{"formula": "homogeneous gas-phase silylation step WOCl₄ + SiH₄ → WO(SiH₃)Cl₃ + HCl", "xc": "ωB97X-D3(BJ) (ωB97X-V for some structures)", "ΔS‡(298 K, 1 bar) relative to separated reactants on the singlet surface [J/(mol K)]": -133.2, "ΔE_ZPE (singlet TS minus separated reactants) [kJ/mol]": -2.0}
{"formula": "non-crystalline SiO₂ with 4.1 surface OH groups per square nanometer", "case": "AlCl3 adsorbed, 1.45 nm² cell", "xc": "transition-state theory on rev-vdW-DF2//r²SCAN+rVV10", "remark": "not checked against measurements; one patch of a glass that a learned potential made; the reference surface relaxed to a lower form; the slab has a lower form", "Arrhenius activation energy of molecular desorption at 250 °C [eV]": 1.59, "base-10 logarithm of the rate constant for desorption of the intact molecule in s⁻¹ at 150 °C": -1.8, "base-10 logarithm of the rate constant for desorption of the intact molecule in s⁻¹ at 250 °C": 1.8, "base-10 logarithm of the rate constant for desorption of the intact molecule in s⁻¹ at 350 °C": 4.3, "base-10 logarithm of the rate constant for desorption of the intact molecule in s⁻¹ at 450 °C": 6.0}
{"formula": "amorphous In-Ga-Zn oxide (In:Ga:Zn = 3:1:1)", "case": "12 non-hydroxyl O atoms (those within 4 Å of the defect) at interstitial H (charge +1; as a hydroxyl; nearest metals In at 2.5 Å, Ga at 2.6 Å, In at 2.7 Å, In at 2.7 Å and In at 2.8 Å)", "xc": "DFT (r2SCAN)", "remark": "not checked against measurements; a learned potential made the glass; without the cell's charged background, about 0.2 eV higher per unit of positive charge", "average initial-state O 1s BE shift vs. the same atoms in the defect-free cell [eV]": 0.14}
{"formula": "the aqueous cleavage of the Sc-O bond of ScF2(H2O)-OSc(OH)2(H2O) (a cluster model of Sc2O3) by HF", "case": "3 further explicit waters, etchant at 1 mol/L, a path on which the metal first binds the new group", "xc": "r²SCAN-D4/SMD//B3LYP-D4", "remark": "this method missed its lab check; includes the metal's uptake of water; the metal may hold too few waters; forms with a further bridge, which can be much lower, were left out", "relative Gibbs energy of the pre-reactive complex (25 °C, separated reactants as zero) [kJ/mol]": -78.4, "ΔG of TS1 for Sc-F bond formation at 25 °C with respect to the separate reactants [kJ/mol]": -61.9, "ΔG(separated reactants → intermediate) at 25 °C, with the bond still intact and a new ligand other than water on the metal [kJ/mol]": -120.4, "product-complex free energy at 25 °C, referenced to the free reactants [kJ/mol]": -76.6}
{"formula": "single Cu adatom on the W_0.75Au_0.25 top layer of W(110)", "xc": "RPBE", "remark": "the same calculation in r2SCAN+rVV10 missed its lab check on metal adatoms; the added element's arrangement is assumed", "Ead, free-atom reference (negative for exothermic adsorption) [eV]": -3.094}
{"formula": "Si–N hydrolysis (cluster: Si(NH₂)₃-N(CH₃)₂, model for: SiCN, reagent and solvent: water)", "case": "3 further explicit waters, in pure water, associative path", "xc": "r²SCAN-D4/SMD//B3LYP-D4", "remark": "this method missed its lab check; ωB97M-V's Si-N barriers are far below those from measured etch rates", "Gibbs energy of activation at 25 °C taken as the largest increase from the reactants or any preceding minimum [kJ/mol]": 46.1, "decadic logarithm of the Eyring–Polanyi rate per bond in s⁻¹ at 25 °C in neat water": 4.7}
{"formula": "gaseous ClF5⁺", "case": "doublet, cation of: chlorine pentafluoride", "xc": "ωB97X-D3(BJ)", "shortest Cl–F bond length (central atom to ligand) [Å]": 1.534, "center-to-ligand d_max(Cl–F) [Å]": 1.588, "minimum bond angle θ(F–Cl–F) [deg]": 90, "widest F–Cl–F angle [deg]": 175}
{"formula": "dissociation of cyclo[CH₂CH₂CH₂CH₂CH₂CH₂CH₂CH]* into cyclo[CH₂CH₂CH₂CH₂CH₂CH₂CHCH]* and H* on the Si-terminated IrSi(011) surface (axes b < a < c)", "xc": "harmonic transition-state theory on optB88-vdW//rev-vdW-DF2", "remark": "the same calculation in rev-vdW-DF2 missed its lab check on barriers", "log10 of the rate constant of the forward reaction in s⁻¹ at 200 °C": 3.7, "log10 of the rate constant of the forward reaction in s⁻¹ at 300 °C": 5.4, "log10 of the rate constant of the forward reaction in s⁻¹ at 400 °C": 6.5, "log10 of the backward rate constant in site⁻¹ s⁻¹ at 300 °C and unit coverages": 7.9}
{"formula": "amorphous InGaZnO4 of low density (5.24 g/cm³)", "case": "O atom (bonded to 4 In; to 3 In without the defect; 3.99 Å from the defect) at interstitial H (charge -1; as a hydroxyl; nearest metals Ga at 2.5 Å, In at 2.6 Å, In at 2.8 Å, In at 2.8 Å and In at 3.1 Å)", "xc": "DFT (r2SCAN)", "remark": "not checked against measurements; a learned potential made the glass; metals trap two of the electrons, and in HSE06 such forms are almost never as stable as charge +1; without the cell's charged background, about 0.2 eV higher per unit of positive charge; with the core hole its sign may differ", "initial-state O 1s binding energy relative to the average for oxygen in the defect-free film [eV]": -0.16, "initial-state O 1s core-level binding energy shift relative to the same atom in the defect-free structure [eV]": 0.20}
{"formula": "interstitial oxygen near the interface between amorphous Al₂O₃ and the underlying amorphous InGaZnO₄", "case": "2.3 Å into the amorphous Al2O3 from interface 1, bonded to 1 Al + 1 In + 1 O at charge +1, bonded to 2 Al + 1 In at charge -2", "xc": "hybrid DFT (HSE06)", "remark": "one site in one model", "total spin magnetization in charge state +1 [Bohr magnetons]": 1, "shortest bond length of the O atom, to O, charge state +1 [Å]": 1.304, "IAO-based partial atomic charge on O at total charge +1 [e]": -0.22, "largest Hirshfeld atomic magnetic moment, on O, in charge state +1 [Bohr magnetons]": 0.53}
{"formula": "Ruddlesden-Popper Sr₂TiO₄ with 2 Ti replaced by Hf per 4 formula units", "case": "lowest arrangement found, stress-free, space group P21/c, the ideal Ruddlesden-Popper cell's axes a ≤ b", "xc": "PBEsol on r²SCAN+rVV10 geometries", "remark": "not checked against measurements", "average strontium Born charge along a [e]": 2.36, "average Born effective charge of Sr along the b axis [e]": 2.36, "mean strontium Born dynamical charge along c [e]": 2.72, "average hafnium Born charge along a [e]": 6.29, "average Born effective charge of Hf along the b axis [e]": 6.29, "mean hafnium Born dynamical charge along c [e]": 4.88}
{"formula": "the aqueous cleavage of the Ti-N bond of Ti(OOH)(OH)2-NHTi(OH)3 (a cluster model of titanium nitride in peroxide) by HF with H3O⁺", "case": "3 further explicit waters, etchant at 1 mol/L, its parts already together, a path on which the metal first binds the new group", "xc": "LC-ωPBE-D3(BJ)/SMD//B3LYP-D4", "remark": "this method missed its lab check; includes the metal's uptake of water; the metal may hold too few waters; forms with a further bridge, which can be much lower, were left out", "relative Gibbs energy of the pre-reactive complex (25 °C, separated reactants as zero) [kJ/mol]": -11.2, "ΔG‡(TS1) vs. separated reactants (Ti–F formation + H transfer, 25 °C) [kJ/mol]": 8.4, "ΔG(separated reactants → intermediate) at 25 °C, with the bond still intact and a new ligand other than water on the metal [kJ/mol]": -50.7, "product-complex free energy at 25 °C, referenced to the free reactants [kJ/mol]": -90.0}
{"formula": "gaseous HfCl4(NH3)", "case": "name: amminetetrachlorohafnium", "xc": "binary-encounter-Bethe (BEB) theory on Hartree-Fock orbitals with an ωB97M-V threshold", "remark": "not checked against measurements; Hartree-Fock's electronic state may differ from DFT's", "electron-impact TICS at 12 eV [Å²]": 0.211, "electron-impact TICS at 15 eV [Å²]": 2.14, "electron-impact TICS at 20 eV [Å²]": 6.72, "electron-impact TICS at 30 eV [Å²]": 12.8, "electron-impact TICS at 50 eV [Å²]": 17.6, "electron-impact TICS at 70 eV [Å²]": 18.6}
{"formula": "carborundum", "sg": "P6₃mc", "case": "bismuth occupying the silicon site at a single Shockley fault with (3,1) stacking on the (0001) plane, 4H polytype, Zhdanov numbers counted towards the Si face, charge +1", "xc": "PBEsol on rescaled r²SCAN geometries (VASP)", "remark": "not checked against measurements; uncertain by about 0.005 eV from the potential step across the fault", "segregation energy (on the site nearest the fault plane, negative if bound, from the bulk's hexagonal site, from the side of the polar fault on which the guest's energy is lower) [eV]": 0.072, "segregation energy (on the lowest site near the fault, negative if bound, from the bulk's hexagonal site, from the side of the polar fault on which the guest's energy is lower) [eV]": 0.074}
{"formula": "gaseous TeH", "case": "name: tellurium monohydride", "xc": "binary-encounter-Bethe (BEB) theory on Hartree-Fock orbitals with an ωB97M-V threshold", "remark": "not checked against measurements", "σ_max (total electron-impact ionization) [Å²]": 5.90, "electron energy at which the ionization cross section peaks [eV]": 50}
{"formula": "AlN (wurtzite), Sc content 41.7% of cation sites", "case": "(0001) film at -2% biaxial strain, one quasi-random Al28Sc20N48 cell, lowest unconstrained path found for polarization reversal in 48 formula units", "xc": "DFT (LDA)", "remark": "not checked against measurements", "activation barrier for ferroelectric switching [meV per formula unit]": 61.7}
{"formula": "hydroxylated alpha-Al₂O₃ (0001) carrying 15.3 × 10¹⁴ bridging OH/cm²", "case": "gain peak (mostly the O-H stretch of hydrogen-bonded OH bonded to two Al; the lower in wavenumber of 2 such) in the infrared difference spectrum (after less before, reacting groups only, field normal to the surface, 20 cm-1 line width) of the step O-H* + O-MoF5* → (O)2MoF4* + HF (earlier: MoF6 binds at O-H and loses F as HF), 1.4 nm² cell", "xc": "r²SCAN+rVV10", "remark": "such values missed their lab check in r2SCAN+rVV10; the product may have lower forms", "harmonic vibrational wavenumber ν̃ [cm⁻¹]": 3587}
{"formula": "clean, atomically flat fcc Cu(511)", "case": "primitive surface cell", "xc": "DFT (r2SCAN)", "surface interlayer relaxation Δd12/d0 (negative for contraction) [%]": -11.1}
{"formula": "(111)-oriented germanium in which every top surface atom carries one H atom", "case": "etch step (*Ge)3GeH + H2(g) → (*Ge)2GeH2 + *GeH (H2 breaking the Ge-Ge back bond), 1.25 nm² cell", "xc": "rev-vdW-DF2//r²SCAN+rVV10", "remark": "r2SCAN+rVV10 missed its lab check on barriers", "E(TS) − E(adsorbed reactants) [eV]": 2.64, "energy of the transition state with respect to the infinitely separated reactants [eV]": 2.61, "reverse activation energy [eV]": 1.49}
{"formula": "HF-induced splitting of Sc(OH)₂(H₂O)-NHSc(OH)₂(H₂O) (ScN model cluster) at its Sc–N bond under aqueous conditions", "case": "3 further explicit waters, etchant at 1 mol/L, a path on which the metal first binds the new group", "xc": "r²SCAN-D4/SMD//B3LYP-D4", "remark": "this method missed its lab check; the change with temperature is unreliable; the metal has fewer neighbors than in many solids, so may react far more easily than its film; the metal may hold too few waters; ωB97M-V's barriers on metals are below measured ones; forms with a further bridge, which can be much lower, were left out", "log₁₀(k_TST/s⁻¹) per bond (80 °C, [etchant] = 1 M)": 4.4}
{"formula": "wurtzite gallium mononitride", "case": "defect pair of a Ga monovacancy and H in an interstitial position, charge +1, spin 3/2, about Cs symmetry, nucleus: Ga with 4 N at 1.93 to 1.94 Å, 1.94 Å from the atom with the most spin, mean of 2 alike, the higher in isotropic coupling's size of 2 such", "xc": "r²SCAN on HSE06 geometries", "remark": "a state with opposed spins is lower; the ground state is unsure", "⁶⁹Ga quadrupolar coupling constant CQ [MHz]": 10.7, "Voronoi spin population of the atom [electrons]": -0.006}
{"formula": "ordered Ga₀.₁₂₅Al₀.₈₇₅N", "sg": "Cm", "case": "C substitutional on N, an ordered alloy, on the 2a site with 3 Al + 1 Ga neighbours at a mean 1.91 Å", "xc": "hybrid DFT (HSE06)", "remark": "the host's gap may be too narrow; not checked against measurements", "(+/0) donor level above the valence band [eV]": 0.61, "donor ionization energy (+/0) [eV]": 4.62, "acceptor ionization energy (0/-) [eV]": 1.53, "(0/-) acceptor level below the conduction band [eV]": 3.70}
{"formula": "Ba-doped polar orthorhombic HfO₂ (Pca2₁) with Ba on 3.12% of cation sites and charge-compensating vacancies on 1.56% of O sites", "case": "(111) film at -2% biaxial strain, one quasi-random Hf31BaO63 cell", "xc": "HSE06 on r²SCAN+rVV10 geometries", "remark": "not checked against measurements", "calculated Eg (counting any defect levels) [eV]": 5.53}
{"formula": "Al₃Ni", "sg": "Pnma", "case": "anti-site disordering, long-range order parameter 0.00, where 1 is ordered and 0 random", "xc": "DFT (PBEsol)", "remark": "the lattice partly rebuilt itself on relaxing; a cell changed shape, which a film might not allow", "typical spacing from one nickel atom to the closest other nickel atom [Å]": 2.62, "typical separation of Ni from its nearest Al neighbour [Å]": 2.37, "typical spacing from one aluminum atom to the closest other aluminum atom [Å]": 2.66}
{"formula": "(111)-oriented silicon in which every top surface atom carries one H atom", "case": "etch step (*Si)SiHCl2 + HF(g) + H2O(g) → *SiH + H2O(g) + SiHCl2F(g) (HF breaking the last Si-Si back bond, with H2O as the proton's relay), 1.15 nm² cell", "xc": "r²SCAN+rVV10", "remark": "not checked against measurements", "E_coads (both molecules before reaction, negative when bound) [eV]": -0.83, "energy of the separated products relative to the separated reactants [eV]": -1.13, "energy of the adsorbed products relative to the separated reactants [eV]": -1.61, "energy to remove the two co-adsorbed product molecules to the gas phase [eV]": 0.47}
{"formula": "amorphous In-Zn-O with In:Zn = 2:1", "case": "In atom (neighbours O at 2.11, 2.14, 2.20, 2.21, 2.22 and 2.28 Å; nearest metal In at 3.17 Å), defect-free, quenched sample 2", "xc": "LAK ΔSCF on r²SCAN geometries", "remark": "not checked against measurements; a learned potential made the glass", "XPS chemical shift ΔEb of the In 3d level relative to its mean in the defect-free film [eV]": 0.04}
{"formula": "uncovered (111) face of iridium", "case": "N atom (in NH2; bonded to 2 H, and to 2 Ir of the surface) of the adsorbed product of the step NH3 → NH2* + H* (NH3 dissociates at a bond to H), coverage 0.98 per nm²", "xc": "RPBE ΔSCF on r²SCAN+rVV10 geometries", "remark": "the product may have lower forms", "N 1s XPS peak position on a Fermi-referenced binding-energy scale calibrated with one measured line [eV]": 398.47}
{"formula": "amorphous In-Ga-Zn oxide (In:Ga:Zn = 1:3:2)", "case": "Ga atom (neighbours O at 1.79, 1.81, 1.87 and 2.11 Å; nearest metal Ga at 3.13 Å; 3.92 Å from the defect) at an O vacancy (charge +2; the missing O was bonded to 3 Ga; nearest metals Ga at 1.9 Å, Ga at 1.9 Å, Ga at 2.4 Å, Zn at 2.7 Å and Zn at 3.1 Å)", "xc": "HSE06 on r²SCAN geometries", "remark": "such values missed their lab check; a learned potential made the glass; the sign means little, as η is near 1", "gallium-71 quadrupolar coupling C_Q [MHz]": 26.0, "electric-field-gradient (EFG) asymmetry η": 0.97}
{"formula": "the gas-phase dissociation Ir(CO)(NO) → Ir(CO) + NO", "xc": "B2GP-PLYP-D3(BJ)//ωB97X-D3(BJ)", "remark": "not checked against measurements", "energy required to break the bond at T = 0 K [eV]": 3.01}
{"formula": "the (11-22) twin boundary in WC-type TaN", "xc": "r²SCAN + Landauer transport", "remark": "this method missed its lab check on pure metals' clean boundaries; sensitive to the cell, as the crystal has few channels", "resistance-area product [fΩ m²]": 46.0, "mean reflection coefficient for electrons [%]": 57.7, "Landauer conductance per unit cross-sectional area [×10¹⁵ S/m²]": 0.01256}
{"formula": "amorphous HfO2 with 6.7 OH per nm²", "case": "reaction Hf(NEtMe)4 → HfC12H32N4(H)* (in which the surface's O-H bond parts, with what it took from the surface in brackets; Hf(NEtMe)4 = tetrakis(ethylmethylamido)hafnium) at a full inhibitor layer of acetylacetone (enol) (bound by Hacac + OH* → C5H7O2* + H2O; 3.3 per nm²), less one molecule per cell,, 1.19 nm² cell", "xc": "optB88-vdW//r²SCAN+rVV10", "remark": "not checked against measurements; crowded by its periodic images; one patch of a glass that a learned potential made", "ETS − EIS, with the adsorbed state as initial state (IS) [eV]": 1.16}
{"formula": "the gas-phase reaction GaCl2(NEt2) → GaCl2(NHEt) + C2H4", "xc": "ωB97M-V//PBE0-D3(BJ)", "remark": "not checked against measurements", "enthalpy of reaction at 298 K [kJ/mol]": 75.6, "Gibbs free energy of reaction at 298 K and 1 bar [kJ/mol]": 24, "Gibbs free energy of reaction at 500 K and 1 bar [kJ/mol]": -12, "Gibbs free energy of reaction at 700 K and 1 bar [kJ/mol]": -48}